[HSE06 hybrid DFT] elemental silicon, zirconium interstitial defect, charge +1, spin 3/2, about Td symmetry, nucleus: Si with 4 Si at 2.34 to 2.36 Å, 4.54 Å from the atom with the most spin, mean of 12 alike (remark: the isotropic part lacks core polarization): ²⁹Si isotropic hyperfine coupling constant = -4.05 MHz, ²⁹Si anisotropic hyperfine parameter b (with A∥ = a + 2b) = -0.10 MHz
[HSE06 hybrid DFT] α-quartz silicon dioxide (P3_221), nitrogen substituting for oxygen paired with tin substituting for silicon, charge 0, spin 1/2, about C1 symmetry, nucleus: Si with 3 O at 1.60 to 1.62 Å and 1 N at 1.71 Å, 1.71 Å from the atom with the most spin (remark: the isotropic part lacks core polarization): ²⁹Si isotropic hyperfine coupling constant = 37.8 MHz, ²⁹Si anisotropic hyperfine parameter b (with A∥ = a + 2b) = 0.74 MHz
[r2SCAN on HSE06 geometries] β-trisilicon tetranitride (P6_3/m), germanium substituting for silicon paired with an oxygen interstitial defect, charge -1, spin 1/2, about C1 symmetry, nucleus: Si with 4 N at 1.72 to 1.75 Å, 2.98 Å from the atom with the most spin (remark: this charge is never the stable one; the isotropic part lacks core polarization): ²⁹Si isotropic hyperfine coupling constant = 1.58 MHz, ²⁹Si anisotropic hyperfine parameter b (with A∥ = a + 2b) = -0.59 MHz
[HSE06 hybrid DFT] 4H-SiC (P63mc), F on C's site next to interstitial F, 4H polytype, charge +1, spin 1/2, on the quasi-cubic site of C, about C1 symmetry, nucleus: Si with 1 F at 1.76 Å and 3 C at 1.83 to 1.85 Å, 3.51 Å from the atom with the most spin (remark: probably depends on the cell's size; the isotropic part lacks core polarization): ²⁹Si isotropic hyperfine coupling constant = -12.9 MHz, ²⁹Si anisotropic hyperfine parameter b (with A∥ = a + 2b) = -7.78 MHz